Computed values

We ran PBE on SrLuAl4Ge4 in P2/m, no. 10 and found that its length of lattice vector a is 6.921 angstrom, its b-axis lattice constant is 4.264 angstrom, its unit cell dimension c is 7.448 angstrom, its density is 4.994 g cm⁻³, its average nearest-neighbor distance is 2.649 angstrom and its cell angle beta (conventional cell) is 90.05 degrees.
We ran PBE on GaAl3O6 in R3, no. 146 (+1.6% biaxial strain in the (0001) plane) and found that its length of lattice vector a is 4.950 angstrom, its unit cell dimension c is 13.13 angstrom, its density is 4.408 g cm⁻³, its average nearest-neighbor distance is 1.905 angstrom, its smallest first-neighbour distance of aluminum is 1.898 angstrom and its longest Al–X distance (X = first-shell neighbor) is 2.018 angstrom.
When Pt2GaSb in Pmn2_1, no. 31 (+1.2% biaxial strain in the (001) plane) is calculated with PBEsol, the length of lattice vector a is 3.870 angstrom, the b-axis lattice constant is 6.078 angstrom, the unit cell dimension c is 6.065 angstrom, the density is 13.54 g cm⁻³, the average nearest-neighbor distance is 2.593 angstrom and the smallest first-neighbour distance of antimony is 2.674 angstrom.
When SrCaRu2O6 in Amm2, no. 38 (-2% uniaxial strain along [010]) is calculated with PBEsol, the length of lattice vector a is 7.327 angstrom, the b-axis lattice constant is 3.117 angstrom, the unit cell dimension c is 9.886 angstrom, the density is 6.264 g cm⁻³, the average nearest-neighbor distance is 2.062 angstrom and the smallest first-neighbour distance of oxygen is 1.936 angstrom.